Q: What does GGA-PBEsol give for As1 Li2 P1 Sr2 (P-6m2, #187)?
A: The hole effective mass (harmonic mean over directions) is 0.261 mₑ, the polycrystalline shear modulus in the Voigt-Reuss-Hill approximation is 37.33 GPa, the E_VRH is 87.85 GPa, the stiffness matrix element C11 is 104.4 GPa and the stiffness matrix element C12 is 19.85 GPa.

Task: estimate the vdW-DF3-opt1 result for KNa3C4N4 (Fmm2) (remark: doubtful: the cell and its end members may not have kept one structure).
Answer: enthalpy of mixing ΔH_mix from the Pmmn end members NaCN and KCN 6.941 meV/atom

Q: What does PET-MAD-S 1.6 (machine-learned potential) give for Cl6 Ir1 Li1 Rb2 (I4/m, #87) (remark: doubtful)?
A: The E_f is -1.64 eV atom⁻¹.

Q: What does r2SCAN+SOC give for Al1 Ru1 (Pm, #6)?
A: The density of electronic states g(E) within roughly 0.2 eV on either side of the Fermi level is 0.612 states/eV per atom.

Task: estimate the r²SCAN result for scheelite CaWO4.
Answer: static relative permittivity 10.3
Measurements on it find a static permittivity of 10 (ceramic, microwave frequency).

Task: estimate the LDA result for Al2 Co1 Fe1 (Fm-3m, #225) (external pressure of 5 GPa).
Answer: calculated electronic band gap 0.00 eV

Task: estimate the AM05 result for NbW4VC6 (P-6m2).
Answer: density of electronic states g(E) within roughly 0.4 eV on either side of the Fermi level 0.423 states/eV per atom

Task: estimate the r2SCAN+rVV10 result for VS2 (R-3m).
Answer: lowest Γ-point phonon frequency excluding acoustic modes (imaginary reported as negative) 140.4 cm⁻¹

Q: What does rev-vdW-DF2 give for SrZnO2 (Cmcm)?
A: The electron band mass is 0.31 mₑ.

Task: estimate the GGA-PBEsol result for Ge1 Hf3 O8 (C2/m, #12) (using the Ti3GeO8 cell parameters) (remark: doubtful: the cells may differ in a second way, such as a distortion that only some of them made, so their differences needn't come from the stated change).
Answer: calculated direct band gap 3.252 eV

Task: estimate the LDA result for Ag2 Bi1 Cs1 (Pmmn, #59).
Answer: calculated electronic band gap 0.00 eV

Q: What does OFR2 give for F6 Nb1 V1 (I4/mmm, #139) (remark: doubtful: it includes the strain energy of another functional's geometry)?
A: The E_f is -2.85 eV atom⁻¹.

Q: What does vdW-DF-cx give for K1 O1 Rb1 (F-43m, #216)?
A: The E_f is -1.28 eV atom⁻¹.

Task: estimate the r2SCAN+D3(BJ) result for Se2 Te1 (C2, #5) (biaxially strained by -2.25% in the (010) plane) (remark: doubtful: two programs disagree under rev-vdW-DF2).
Answer: calculated direct band gap 0.982 eV

Task: estimate the SCAN+rVV10 result for LuAl (Pm-3m).
Answer: calculated electronic band gap 0.00 eV

Q: What does HSE give for Cu1 Li1 Sc4 (Cmmm, #65)?
A: The density of electronic states g(E) within roughly 0.2 eV on either side of the Fermi level is 0.723 states/eV per atom, the spin polarization near the Fermi level is 21.38 % and the maximum spin magnetic moment on a single atom is 0.417 μB.

Q: What does HSE give for ZrV2Al2 (P4/mbm)?
A: The E_f is -0.17 eV atom⁻¹.

Task: estimate the GGA-PBEsol result for Al1 Bi1 Ti4 (C2/m, #12).
Answer: cell volume per atom 17.5 A^3/atom

Q: What does GFN1-xTB (tight binding) give for Ge1 Si5 (I-4m2, #119) (-1.6% axial strain in the [001] direction)?
A: The cell volume per atom is 22.2 A^3/atom.

Q: What does vdW-DF3-opt1 give for Ca1 Ga3 Zn1 (I-4m2, #119) (remark: doubtful: it includes the strain energy of another functional's geometry)?
A: The E_f is -0.41 eV atom⁻¹.

Q: What does RPA@r2SCAN give for Co1 Cu4 Nb1 (F-43m, #216)?
A: The E_f is 0.08 eV atom⁻¹.

Task: estimate the PET-OMat-S (machine-learned potential) result for Ge3 S2 Se2 Sn1 (R3m, #160) (biaxially strained by -0.5% in the (0001) plane) (remark: without LO-TO splitting).
Answer: highest optical phonon frequency at Γ 264 cm⁻¹

Task: estimate the r2SCAN+rVV10 result for 2H-VTe2 (P63/mmc, #194).
Answer: magnetic moment per atom 0.33 Bohr magnetons per atom

Q: What does r2SCAN-L give for MoW2H3 (Cmcm)?
A: The density of electronic states g(E) within roughly 0.4 eV on either side of the Fermi level is 0.415 states/eV per atom and the enthalpy of mixing ΔH_mix from the P63/mmc end members WH and MoH is -1.289 meV/atom.

Q: What does r²SCAN give for Ir2 Nb1 Zr2 (Immm, #71) (using the Zr2NbCo2 cell parameters)?
A: The calculated electronic band gap is 0.00 eV.

Q: What does GGA-PBEsol give for Cd1 F6 In2 Mn1 (Fm-3m, #225) (remark: not the ground state)?
A: The lowest Γ-point phonon frequency excluding acoustic modes (imaginary reported as negative) is -74.66 cm⁻¹.

Q: What does r2SCAN+SOC give for Ag1 Ba1 La1 S3 (Cmcm, #63) (+3% axial strain in the [001] direction)?
A: The cell volume per atom is 26.8 A^3/atom.

Task: estimate the r²SCAN result for beta-Ga2O3 (C2/m) (+2% uniaxial strain along [010]) (remark: without LO-TO splitting).
Answer: highest optical phonon frequency at Γ 756 cm⁻¹
When unstrained Ga2O3 (β, C2/m) is measured, the highest zone-centre phonon is 766.7 cm⁻¹ (298 K, Ag(10), highest Raman-active mode).

Q: What does N12 give for Ca1 H6 Ir1 K1 (F-43m, #216)?
A: The polycrystalline shear modulus in the Voigt-Reuss-Hill approximation is 19.98 GPa, the E_VRH is 51.26 GPa, the stiffness matrix element C11 is 73.71 GPa, the stiffness matrix element C12 is 22.24 GPa and the stiffness matrix element C44 is 16.85 GPa.

Q: What does LDA (VWN) give for Nb5 S6 Ta1 (P-31m, #162)?
A: The density of electronic states g(E) within roughly 0.4 eV on either side of the Fermi level is 0.620 states/eV per atom.

Q: What does BEEF-vdW give for Ag1 Au2 In2 Sn1 (P-4m2, #115)?
A: The cell volume per atom is 25.2 A^3/atom.

Q: What does DD-RSH-CAM+SOC give for Cd2 Hg1 Mg2 Te5 (R3m, #160) (external pressure of 1.5 GPa)?
A: The calculated direct band gap is 1.445 eV.